DFT results

formula; space group; theory; result
triclinic Na17Ba14CaN6; P-1, triclinic; r²SCAN; "shortest Ba–N distance 2.46 Å; shortest Ca–N distance 2.54 Å; shortest Na–Na distance 3.58 Å"
tetragonal LaGa2Sb; P4/mmm, tetragonal; r²SCAN; "shortest Ga–Sb distance 3.23 Å; shortest La–Ga distance 3.23 Å"
hexagonal Ca2RuGa3; P63/mmc, hexagonal; r²SCAN; "shortest Ga–Ga distance 2.64 Å; shortest Ru–Ga distance 2.65 Å; shortest Ca–Ga distance 3.09 Å"
orthorhombic YCr6Ge6; Amm2, orthorhombic; r²SCAN; "shortest Ge–Ge distance 2.53 Å; shortest Cr–Cr distance 2.56 Å; shortest Cr–Ge distance 2.57 Å; shortest Y–Ge distance 2.88 Å"